First-principles data

r2SCAN with spin–orbit coupling gives holes in Zn3SeS2 (Cc) a thermoelectric power at 900 K and a carrier density of 1e+18 cm⁻³ of 719 μV K⁻¹, a thermoelectric power at 900 K and a carrier density of 1e+19 cm⁻³ of 522 μV K⁻¹, a thermoelectric power at 900 K and a carrier density of 1e+20 cm⁻³ of 327 μV K⁻¹ and a thermoelectric power at 900 K and a carrier density of 1e+21 cm⁻³ of 153 μV K⁻¹.
HSE06 with spin–orbit coupling gives CB electrons in tetragonal Ag2InGaSe4 (I-4, #82) a thermoelectric power at 900 K and a carrier density of 1e+18 cm⁻³ of -366 μV K⁻¹, a thermoelectric power at 900 K and a carrier density of 1e+19 cm⁻³ of -183 μV K⁻¹ and a thermoelectric power at 900 K and a carrier density of 1e+20 cm⁻³ of -64 μV K⁻¹.
HSE06 with spin–orbit coupling gives holes in Ga4SiO8 (C2/m) (remark: The holes are so heavy that they may hop rather than move in bands, which the calculation assumes) a thermoelectric power at 900 K and a carrier density of 1e+18 cm⁻³ of 805 μV K⁻¹, a thermoelectric power at 900 K and a carrier density of 1e+19 cm⁻³ of 607 μV K⁻¹, a thermoelectric power at 900 K and a carrier density of 1e+20 cm⁻³ of 409 μV K⁻¹ and a thermoelectric power at 900 K and a carrier density of 1e+21 cm⁻³ of 210 μV K⁻¹.
HSE06 with spin–orbit coupling gives CB electrons in orthorhombic NaCdAs (Pnma, #62) a thermoelectric power at 900 K and a carrier density of 1e+18 cm⁻³ of -117 μV K⁻¹ and a thermoelectric power at 900 K and a carrier density of 1e+19 cm⁻³ of -103 μV K⁻¹.
HSE06 with spin–orbit coupling gives electrons in PbBAsO5 (P31) a thermoelectric power at 900 K and a carrier density of 1e+18 cm⁻³ of -707 μV K⁻¹, a thermoelectric power at 900 K and a carrier density of 1e+19 cm⁻³ of -509 μV K⁻¹, a thermoelectric power at 900 K and a carrier density of 1e+20 cm⁻³ of -312 μV K⁻¹ and a thermoelectric power at 900 K and a carrier density of 1e+21 cm⁻³ of -125 μV K⁻¹.
r2SCAN with spin–orbit coupling predicts that holes in orthorhombic CuBSeS (I2_12_12_1, #24) has a thermoelectric power at 900 K and a carrier density of 1e+18 cm⁻³ of 776 μV K⁻¹, a thermoelectric power at 900 K and a carrier density of 1e+19 cm⁻³ of 578 μV K⁻¹, a thermoelectric power at 900 K and a carrier density of 1e+20 cm⁻³ of 382 μV K⁻¹ and a thermoelectric power at 900 K and a carrier density of 1e+21 cm⁻³ of 196 μV K⁻¹.
HSE06 with spin–orbit coupling predicts that holes in tetragonal Be2SnSiAs4 (I-4, #82) has a thermoelectric power at 900 K and a carrier density of 1e+18 cm⁻³ of 601 μV K⁻¹, a thermoelectric power at 900 K and a carrier density of 1e+19 cm⁻³ of 406 μV K⁻¹, a thermoelectric power at 900 K and a carrier density of 1e+20 cm⁻³ of 228 μV K⁻¹ and a thermoelectric power at 900 K and a carrier density of 1e+21 cm⁻³ of 99 μV K⁻¹.
r2SCAN with spin–orbit coupling predicts that holes in trigonal Y2CH2 (P-3m1, #164) (remark: The undoped crystal's own electrons and holes change the coefficient by 10 μV/K or more up to 10²⁰ per cm³ at 300 K, up to 10²⁰ at 600 K and up to 10²⁰ at 900 K, and the second set's often at heavier doping and lower temperature too. Those values, of which some even have their sign reversed, hang on the overlap, and on giving electrons and holes the same relaxation time. r2SCAN can close a real gap. HSE06 gives these bands no gap) has a thermoelectric power at 900 K and a carrier density of 1e+18 cm⁻³ of -45 μV K⁻¹, a thermoelectric power at 900 K and a carrier density of 1e+19 cm⁻³ of -44 μV K⁻¹, a thermoelectric power at 900 K and a carrier density of 1e+20 cm⁻³ of -33 μV K⁻¹ and a thermoelectric power at 900 K and a carrier density of 1e+21 cm⁻³ of 26 μV K⁻¹.
r2SCAN with spin–orbit coupling gives electrons in calcium ferrite-type CaAl2O4 (Pnma) a thermoelectric power at 900 K and a carrier density of 1e+18 cm⁻³ of -657 μV K⁻¹, a thermoelectric power at 900 K and a carrier density of 1e+19 cm⁻³ of -459 μV K⁻¹, a thermoelectric power at 900 K and a carrier density of 1e+20 cm⁻³ of -266 μV K⁻¹ and a thermoelectric power at 900 K and a carrier density of 1e+21 cm⁻³ of -108 μV K⁻¹.
r2SCAN with spin–orbit coupling gives holes in rhombohedral ordered In0.5Ga0.5O (R-3m, #166) (remark: The undoped crystal's own electrons and holes change the coefficient by 10 μV/K or more up to 10¹⁹ per cm³ at 300 K, up to 10²⁰ at 600 K and up to 10²⁰ at 900 K, and the second set's often at heavier doping and lower temperature too. Those values hang on the overlap, and on giving electrons and holes the same relaxation time. r2SCAN can close a real gap. HSE06 gives these bands a gap of 0.05 eV) a thermoelectric power at 900 K and a carrier density of 1e+18 cm⁻³ of 35 μV K⁻¹, a thermoelectric power at 900 K and a carrier density of 1e+19 cm⁻³ of 39 μV K⁻¹ and a thermoelectric power at 900 K and a carrier density of 1e+20 cm⁻³ of 59 μV K⁻¹.
HSE06 with spin–orbit coupling predicts that holes in monoclinic AgAuP3 (C2/m, #12) has a thermoelectric power at 900 K and a carrier density of 1e+18 cm⁻³ of 39 μV K⁻¹, a thermoelectric power at 900 K and a carrier density of 1e+19 cm⁻³ of 349 μV K⁻¹, a thermoelectric power at 900 K and a carrier density of 1e+20 cm⁻³ of 199 μV K⁻¹ and a thermoelectric power at 900 K and a carrier density of 1e+21 cm⁻³ of 91 μV K⁻¹.
r2SCAN with spin–orbit coupling gives CB electrons in monoclinic C6H6CaCl2N2O (Pc, #7) a thermoelectric power at 900 K and a carrier density of 1e+18 cm⁻³ of -724 μV K⁻¹, a thermoelectric power at 900 K and a carrier density of 1e+19 cm⁻³ of -525 μV K⁻¹, a thermoelectric power at 900 K and a carrier density of 1e+20 cm⁻³ of -327 μV K⁻¹ and a thermoelectric power at 900 K and a carrier density of 1e+21 cm⁻³ of -129 μV K⁻¹.
HSE06 with spin–orbit coupling gives electrons in CaMgSi (Pnma) a thermoelectric power at 900 K and a carrier density of 1e+18 cm⁻³ of -40 μV K⁻¹, a thermoelectric power at 900 K and a carrier density of 1e+19 cm⁻³ of -129 μV K⁻¹, a thermoelectric power at 900 K and a carrier density of 1e+20 cm⁻³ of -269 μV K⁻¹ and a thermoelectric power at 900 K and a carrier density of 1e+21 cm⁻³ of -121 μV K⁻¹.
r2SCAN with spin–orbit coupling predicts that CB electrons in monoclinic Ca3Al2As4 (C2/c, #15) has a thermoelectric power at 900 K and a carrier density of 1e+18 cm⁻³ of -705 μV K⁻¹, a thermoelectric power at 900 K and a carrier density of 1e+19 cm⁻³ of -508 μV K⁻¹, a thermoelectric power at 900 K and a carrier density of 1e+20 cm⁻³ of -314 μV K⁻¹ and a thermoelectric power at 900 K and a carrier density of 1e+21 cm⁻³ of -146 μV K⁻¹.
HSE06 with spin–orbit coupling gives CB electrons in monoclinic KHTeOF4 (P2_1, #4) a thermoelectric power at 900 K and a carrier density of 1e+18 cm⁻³ of -710 μV K⁻¹, a thermoelectric power at 900 K and a carrier density of 1e+19 cm⁻³ of -511 μV K⁻¹, a thermoelectric power at 900 K and a carrier density of 1e+20 cm⁻³ of -315 μV K⁻¹ and a thermoelectric power at 900 K and a carrier density of 1e+21 cm⁻³ of -134 μV K⁻¹.
r2SCAN with spin–orbit coupling gives holes in SbO2 (Pna21) a thermoelectric power at 900 K and a carrier density of 1e+18 cm⁻³ of 785 μV K⁻¹, a thermoelectric power at 900 K and a carrier density of 1e+19 cm⁻³ of 586 μV K⁻¹, a thermoelectric power at 900 K and a carrier density of 1e+20 cm⁻³ of 388 μV K⁻¹ and a thermoelectric power at 900 K and a carrier density of 1e+21 cm⁻³ of 193 μV K⁻¹.
HSE06 with spin–orbit coupling gives CB electrons in monoclinic Ba2TiOF6 (Cc, #9) a thermoelectric power at 900 K and a carrier density of 1e+18 cm⁻³ of -841 μV K⁻¹, a thermoelectric power at 900 K and a carrier density of 1e+19 cm⁻³ of -643 μV K⁻¹, a thermoelectric power at 900 K and a carrier density of 1e+20 cm⁻³ of -445 μV K⁻¹ and a thermoelectric power at 900 K and a carrier density of 1e+21 cm⁻³ of -247 μV K⁻¹.
r2SCAN with spin–orbit coupling gives CB electrons in cubic ordered In0.25Al0.75Sb (P-43m, #215) (remark: The undoped crystal's own electrons and holes change the coefficient by 10 μV/K or more up to 10¹⁸ per cm³ at 900 K, and the second set's often at heavier doping and lower temperature too. Those values hang on the gap, and on giving electrons and holes the same relaxation time. r2SCAN usually makes a gap too narrow. HSE06 gives these bands a gap of 1.27 eV) a thermoelectric power at 900 K and a carrier density of 1e+18 cm⁻³ of -579 μV K⁻¹, a thermoelectric power at 900 K and a carrier density of 1e+19 cm⁻³ of -397 μV K⁻¹, a thermoelectric power at 900 K and a carrier density of 1e+20 cm⁻³ of -236 μV K⁻¹ and a thermoelectric power at 900 K and a carrier density of 1e+21 cm⁻³ of -136 μV K⁻¹.
HSE06 with spin–orbit coupling predicts that holes in BiMg2ScO6 (R3) has a thermoelectric power at 900 K and a carrier density of 1e+18 cm⁻³ of 894 μV K⁻¹, a thermoelectric power at 900 K and a carrier density of 1e+19 cm⁻³ of 696 μV K⁻¹, a thermoelectric power at 900 K and a carrier density of 1e+20 cm⁻³ of 497 μV K⁻¹ and a thermoelectric power at 900 K and a carrier density of 1e+21 cm⁻³ of 299 μV K⁻¹.
HSE06 with spin–orbit coupling predicts that holes in orthorhombic YBi3V4O16 (C222, #21) has a thermoelectric power at 900 K and a carrier density of 1e+18 cm⁻³ of 736 μV K⁻¹, a thermoelectric power at 900 K and a carrier density of 1e+19 cm⁻³ of 538 μV K⁻¹, a thermoelectric power at 900 K and a carrier density of 1e+20 cm⁻³ of 339 μV K⁻¹ and a thermoelectric power at 900 K and a carrier density of 1e+21 cm⁻³ of 141 μV K⁻¹.
r2SCAN with spin–orbit coupling gives holes in orthorhombic NbRhSi (Pnma, #62) (remark: The undoped crystal's own electrons and holes change the coefficient by 10 μV/K or more up to 10²¹ per cm³ at 300 K, up to 10²¹ at 600 K and up to 10²¹ at 900 K, and the second set's often at heavier doping and lower temperature too. Those values hang on the overlap, and on giving electrons and holes the same relaxation time. HSE06 gives these bands no gap) a thermoelectric power at 900 K and a carrier density of 1e+18 cm⁻³ of 6 μV K⁻¹, a thermoelectric power at 900 K and a carrier density of 1e+19 cm⁻³ of 6 μV K⁻¹, a thermoelectric power at 900 K and a carrier density of 1e+20 cm⁻³ of 7 μV K⁻¹ and a thermoelectric power at 900 K and a carrier density of 1e+21 cm⁻³ of 19 μV K⁻¹.
r2SCAN with spin–orbit coupling gives holes in monoclinic Ag2HgGeTe3S (Cm, #8) (remark: The undoped crystal's own electrons and holes change the coefficient by 10 μV/K or more up to 10¹⁹ per cm³ at 600 K and up to 10²⁰ at 900 K, and the second set's often at heavier doping and lower temperature too. Those values, of which some even have their sign reversed, hang on the gap, and on giving electrons and holes the same relaxation time. r2SCAN usually makes a gap too narrow. HSE06 gives these bands a gap of 0.62 eV) a thermoelectric power at 900 K and a carrier density of 1e+18 cm⁻³ of -123 μV K⁻¹, a thermoelectric power at 900 K and a carrier density of 1e+19 cm⁻³ of 36 μV K⁻¹, a thermoelectric power at 900 K and a carrier density of 1e+20 cm⁻³ of 255 μV K⁻¹ and a thermoelectric power at 900 K and a carrier density of 1e+21 cm⁻³ of 124 μV K⁻¹.
HSE06 with spin–orbit coupling gives holes in triclinic BaY2Si2O7F2 (P-1, #2) (remark: The holes are so heavy that they may hop rather than move in bands, which the calculation assumes) a thermoelectric power at 900 K and a carrier density of 1e+18 cm⁻³ of 755 μV K⁻¹, a thermoelectric power at 900 K and a carrier density of 1e+19 cm⁻³ of 557 μV K⁻¹, a thermoelectric power at 900 K and a carrier density of 1e+20 cm⁻³ of 358 μV K⁻¹ and a thermoelectric power at 900 K and a carrier density of 1e+21 cm⁻³ of 154 μV K⁻¹.
r2SCAN with spin–orbit coupling gives CB electrons in rhombohedral Ba4PdO6 (R-3c, #167) a thermoelectric power at 900 K and a carrier density of 1e+18 cm⁻³ of -813 μV K⁻¹, a thermoelectric power at 900 K and a carrier density of 1e+19 cm⁻³ of -618 μV K⁻¹, a thermoelectric power at 900 K and a carrier density of 1e+20 cm⁻³ of -419 μV K⁻¹ and a thermoelectric power at 900 K and a carrier density of 1e+21 cm⁻³ of -217 μV K⁻¹.